Simulation summary

non-crystalline Si3N4, reaction Si-N + H2 → Si-H + H-N of one molecule with one Si-N bond, at one 1.79 Å bond picked for a low transition state, with the attacked Si bonded to 4 N, and the leaving N to 3 Si at angles of 108° and 123° to the bond; transition-state theory on r2SCAN+rVV10 (remark: not checked against measurements; a learned potential made the glass; other bonds change too; may be several orders of magnitude too high; no tunnelling or back reaction); common logarithm of the rate constant in s⁻¹ at T = 25 °C, given a molecule neighboring the bond: 2.2; log₁₀ of the pseudo-first-order rate constant per bond in s⁻¹, in equilibrium with gas at 1 bar and 25 °C: -20.6
pristine RuAl(110), surface Ru atom (bonded to H, 6 Al and 4 Ru, and to C of the adsorbate; level with the adsorbate-free surface's top heavy atom) beside reacted HfCp(NMe2)3 (split into C11H22HfN3 (on Al and Ru) and H (on Ru)), coverage 1.00 per nm²; r2SCAN ΔSCF on r2SCAN+rVV10 geometries (remark: its lab check passed, but had no case like this; its calibration, in a metal, may not carry over; other products may be lower); Ru 3d5/2 XPS peak position on a Fermi-referenced binding-energy scale calibrated with one measured line: 278.64 eV
(111) surface of platinum carrying 0.9 Cl per nm² on the terrace, etch step *PtCl2 + *Cl → PtCl3(g) (the Pt is an adatom, and takes Cl from the terrace), 1.07 nm² cell; r2SCAN+rVV10 (remark: not checked against measurements; a higher saddle may lie on the way; its electronic state is in doubt; the open-shell product is less sure); effective activation energy E_a,eff (largest uphill climb from any state to a later one, desorption included): 4.45 eV
molybdenum (Mo) [No. 229], randomly distributed H interstitials, 6.0 per 100 lattice sites; DFT (PBEsol); minimum H–H nearest-neighbor distance: 2.71 angstrom; d_min(H–Mo): 1.82 angstrom; minimum Mo–Mo nearest-neighbor distance: 2.61 angstrom
hexagonal layered ZnO with the atomic layers fixed flat, stress-free; r2SCAN meta-GGA; a lattice parameter: 3.418 angstrom; unit-cell dimension along the c axis: 4.472 angstrom
silicon (Si) [No. 227], vacancy-type Frank partial dislocation, Burgers vector 1/3⟨111⟩, line along ⟨110⟩, fault plane (111), core structure: 5/7 ring, with every atom fourfold, dipole array with cores 16 Å apart; r2SCAN meta-GGA (remark: this method missed its lab check; the structures' cores lie at unlike spacings); ΔE_core per unit dislocation length, referenced to the core configuration most stable in r2SCAN: 0.073 eV/Å
gaseous Al(iPr)Cl2; PBE0-D3(BJ); central-atom-to-ligand Al-C distance: 1.950 angstrom; central-atom-to-ligand Al-Cl distance: 2.093 angstrom; q_IAO of the central Al: 1.04 e; atoms-in-molecules (AIM) charge of the central Al atom: 2.32 e
reaction Ru(PhEt)(chd)* + O* → Ru(chd)* + cyclo[C(CH2CH3)CH(O)CHCHCHCH]* on Ru(10-15), PhEt: ethylbenzene, chd: 1,3-cyclohexadiene; r2SCAN+rVV10//rev-vdW-DF2 (remark: the same calculation in rev-vdW-DF2 missed its lab check; a bond is so stretched that an adsorbate may be little more than its pieces; the saddle is only one stage's, and another may be higher; the barrier may be far too high, as the path may not begin at the reactant's lowest pose; the path may not begin at the reactant's pose; DFT didn't follow the whole path); reaction barrier referenced to the separately adsorbed reactants: 2.90 eV
Ta2N [P-31m], Mn migration by the vacancy mechanism, on Ta's site, paired with a vacancy of Ta, rich limits set by the pure elements or spontaneous vacancies, ignoring other compounds; RPBE on r2SCAN geometries (remark: the same calculation in r2SCAN missed its lab check; diffusion in real samples may be far faster); Q with thermal equilibrium vacancies (Ta-rich limit): 5.10 eV; Q with thermal equilibrium vacancies (N-rich limit): 3.93 eV
clean W(110), reaction SiH2(NEt2)2 → SiH2(NEt2)* + NEt2* (SiH2(NEt2)2 = bis(diethylamino)silane), 1.13 nm² cell; rev-vdW-DF2//r2SCAN+rVV10 (remark: r2SCAN+rVV10 missed its lab check on barriers; crowded by its periodic images); energy barrier with respect to the adsorbed state: 0.37 eV; transition-state energy relative to the separated reactants: -3.13 eV
CH2CH* dissociation to C2H2* + H* at the (111) surface of copper; harmonic transition-state theory on r2SCAN+rVV10//rev-vdW-DF2 (remark: the same calculation in rev-vdW-DF2 missed its lab check on barriers); decadic logarithm of the forward rate coefficient in s⁻¹ at 200 °C: 6.4; decadic logarithm of the forward rate coefficient in s⁻¹ at 300 °C: 7.5; decadic logarithm of the forward rate coefficient in s⁻¹ at 400 °C: 8.2; log10 of the reverse rate coefficient in s⁻¹ per surface site at 300 °C, for unit coverages of the reacting species: 5.6
wurtzite Al0.75Sc0.25N with Si on 6.25% of the cation sites and compensating vacancies on 2.08% of the cation sites, (0001) film at -2% biaxial strain, one quasi-random Al32Sc12Si3N48 cell; r2SCAN+rVV10; effective coordination of Al atoms: 3.9; mean bond length of aluminum atoms: 1.882 angstrom; effective coordination of Sc atoms: 4.0; mean bond length of scandium atoms: 2.058 angstrom; effective coordination of Si atoms: 3.9; mean bond length of silicon atoms: 1.761 angstrom
4H-SiC [P63mc], Mg on Si's site, 4H polytype, charge +1, spin 3/2, on the quasi-cubic site of Si, about C3v symmetry, nucleus: Si with 4 C at 1.86 to 1.88 Å, 1.86 Å from the atom with the most spin, mean of 6 alike; PBEsol on HSE06 geometries; Voronoi spin population of the atom: 0.009 electrons
Pca2₁ Hf0.5Zr0.5O2 with 3.12% Mg on cation sites, compensated by vacancies on 1.56% of O sites, (001) film at -2% biaxial strain, one quasi-random Zr16Hf15MgO63 cell, uniform polarization reversal with oxygen crossing the cation planes, through Pbcm; DFT-LDA (remark: not checked against measurements); polarization switching barrier: 127.1 meV per formula unit; ΔE(reversed − initial), same dopant site occupancy: 0.6 meV per formula unit; ½ΔP on switching, c-axis component: 66.1 μC cm⁻²
gaseous TiCl3(OSiH3), name: trichloro(siloxo)titanium; ωB97M-V//ωB97X-D3(BJ); Cl 3p character of the vertically ionized orbital: 100 %; RMS radius of the orbital vacated by vertical ionization: 2.3 angstrom
gaseous HSO2, name: hydridodioxosulfur; PBE0-D3(BJ)//ωB97X-D3(BJ) (remark: this method's mean absolute error is over its lab check's limit); adiabatic electron affinity EA_ad: 2.40 eV
amorphous InGaZnO4 (a-InGaZnO4), O atom (bonded to 2 In, 1 Ga and 1 Zn; 2.86 Å from the defect) at interstitial H (charge +1; as a hydroxyl; nearest metals In at 2.5 Å, In at 2.7 Å, Ga at 2.7 Å, Ga at 2.9 Å and In at 3.1 Å); LAK on r2SCAN geometries (remark: such values missed their lab check; a learned potential made the glass); nuclear quadrupole coupling constant C_Q of ¹⁷O: 2.40 MHz
amorphous SiO2 with 4.1×10¹⁴ OH/cm², (cyclopentadienyl)tris(dimethylamido)hafnium adsorbed on a full inhibitor layer of methanesulfonic acid (bound by MeSO3H + OH* → CH3SO3* + H2O; 3.4 per nm²), less one molecule per cell,, 1.45 nm² cell, gas at 10 Pa; transition-state theory on ωB97M-V//r2SCAN+rVV10 (remark: not checked against measurements; one patch of a glass that a learned potential made; the slab has a lower form; with estimated vibrations); log10 of the fractional coverage of physisorbed or chemisorbed intact molecules in equilibrium with the gas at 250 °C, not counting reactions: -8.3
K adatom on a free-standing h-BN monolayer with a 21.8° 5-7 grain boundary with N-N bonds; HSE06+rVV10 on r2SCAN+rVV10 geometries (remark: not checked against measurements); top-to-bottom penetration barrier (E_b) from the as-landed adsorbed state: 7.77 eV; bottom-to-top penetration barrier (E_b) from the as-landed adsorbed state: 7.77 eV; trans-sheet penetration energy barrier measured from the deepest adsorption or binding site: 7.51 eV
transition state for WF6 + Si(NH2)(OSiH3)3 → W(NHSi(OSiH3)3)F5 + HF in the gas phase, singlet path; second reactant: a molecular model of an amino group on oxide; surface modeled: silicon oxynitride; ωB97X-D3(BJ); interatomic distance R(W-F) of the cleaving bond: 2.40 angstrom; MBO of the breaking W–F bond: 0.31; interatomic distance R(H-N) of the cleaving bond: 1.53 angstrom; MBO of the breaking H–N bond: 0.19; incipient W–N bond distance: 2.04 angstrom; Mayer bond order between the bond-forming W and N atoms: 0.94
c-indium oxide, Se-for-O substitution (SeO); r2SCAN meta-GGA; shortest Se–O bond length, q = +6: 1.72 angstrom; off-center distance of the Se dopant, charge state +6: 1.97 angstrom; shortest Se–O bond length, q = +4: 1.78 angstrom; off-center distance of the Se dopant, charge state +4: 1.81 angstrom; shortest Se–O bond length, q = +2: 1.86 angstrom; off-center distance of the Se dopant, charge state +2: 0.92 angstrom
transition state of the gas-phase oxidative addition Ir(EtCp) + NH3 → IrH(EtCp)(NH2), triplet path; ωB97X-D3(BJ); interatomic distance R(N-H) of the cleaving bond: 1.40 angstrom; MBO of the breaking N–H bond: 0.40; incipient Ir–N bond distance: 2.02 angstrom; Mayer bond order between the bond-forming Ir and N atoms: 0.72; incipient Ir–H bond distance: 1.69 angstrom; Mayer bond order between the bond-forming Ir and H atoms: 0.59
w-aluminum nitride, Ru at an interstitial site (Ru_i), with the pure elements as reservoirs; HSE06 hybrid DFT (remark: a lower state may be missing; a hybrid suits this metal reservoir poorly; not checked against measurements); E_form at the VBM (q = -1): 13.04 eV
m-phase HfO2 (P21/c) containing lutetium at 12.5% and niobium at 12.5% of all cations, stress-free, one quasi-random Hf24Lu4Nb4O64 cell; DFT-LDA; ε_r^S (static, mean): 18.9; smallest principal static relative permittivity, strain-clamped: 15.2; middle principal static relative permittivity at fixed strain: 19.7; highest principal static relative permittivity at constant strain: 21.8
H absorbed interstitially just under the Si-terminated (112) surface of MoSi2 (tetragonal), the most weakly bound atom of an adsorbed layer of 9.7 H atoms/nm² (8 per cell), with the others left on the surface, most stable site 2.15 to 4.3 Å deep; rev-vdW-DF2; H z-coordinate relative to the top atoms of the clean slab (positive towards vacuum): -3.52 angstrom; shortest d(H–Si): 1.78 angstrom; shortest d(H–Mo): 1.84 angstrom; nearest-neighbor H–H distance between this atom and the rest of the layer: 4.64 angstrom; H Bader charge: -0.54 e
gas-phase dissociative electron attachment e⁻ + GaBr3(OMe2) → GaBr2(OMe2) + Br⁻; B2GP-PLYP-D3(BJ)//ωB97X-D3(BJ) (remark: not checked against measurements); thermochemical threshold at 0 K: 0.57 eV
HfO2 [P42/nmc], Nb on Hf's site; DD-RSH-CAM; shortest Nb–O bond length, q = +1: 1.90 angstrom; off-center distance of the Nb dopant, charge state +1: 0.00 angstrom; shortest Nb–O bond length, q = 0: 2.00 angstrom; off-center distance of the Nb dopant, charge state 0: 0.01 angstrom; shortest Nb–O bond length, q = -1: 2.13 angstrom; off-center distance of the Nb dopant, charge state -1: 0.01 angstrom
2H-tungsten diselenide, N at an interstitial site (N_i); HSE06 hybrid DFT (remark: a lower state may be missing; a charge may not be stable; this method missed its lab check); highest thermodynamically stable charge state: 1 e
an O vacancy in a stack of amorphous ZrO2 between TiN(001) electrodes, 2.3 Å from the electrode's outer plane at interface 2, at a site bonded to 1 Ti + 3 Zr, 8.6×10¹³ per cm²; r2SCAN meta-GGA (remark: one site in one model; the defect moves or rebonds away from this site); Bader charge transfer from defect to electrode, in electrons gained by the electrode: 1.58; separation of the closest Ti–Zr pair of neighbours across the vacancy: 3.18 angstrom
the aqueous equilibrium [Cu(H2O)6]²⁺ + C5H7O2⁻ ⇌ [Cu(C5H7O2)(H2O)4]⁺ + 2 H2O, ligand, in any protonation state: acetylacetonate; PBE0-D3(BJ)/SMD//B3LYP-D4 with 12 explicit outer waters (remark: the same calculation in ωB97M-V/SMD missed its lab check; the method's mean absolute error on like measurements is 2.2 log units); log10 of the association constant at 25 °C: 12.9
In-Ga-Zn oxide (amorphous, 2:1:1 metal atomic ratio), O atom (neighbours In at 2.08 Å (which has 6 O), In at 2.16 Å (5 O), In at 2.26 Å (5 O), In at 2.26 Å (6 O)), defect-free, quenched sample 3, 1 eV broadening, energy scale calibrated to ZnO's measured peak; LAK with a full core hole on r2SCAN geometries (remark: not checked against measurements; a learned potential made the glass); σ_peak (O K-edge absorption, 1st of 3 peaks): 0.86 Mb; σ_abs at O K-edge peak 2 of 3: 0.71 Mb; O K-edge absorption cross section at the 3rd of 3 peaks: 0.83 Mb
Sc substituting for Al at the coincidence interface of Al3Sc(111) with Ta-terminated WC-type TaN(0001), most stable site, one antisite atom per 0.87 nm², matched at 1:4 surface cells, rotated by 0°, TaN strained by -1.6% and -1.6%; r2SCAN meta-GGA (remark: an idealized interface, with no sites tried inside the TaN); Sc antisite to nearest Al separation: 2.88 angstrom; Sc antisite to nearest Ta separation: 2.94 angstrom; nearest-neighbour Sc-Sc distance of the antisite atom: 2.95 angstrom; Sc antisite to nearest N separation: 3.90 angstrom; Hirshfeld-derived magnetic moment on the antisite Sc atom: 0.00 μB; Voronoi polyhedron volume, Sc antisite: 18.1 Å3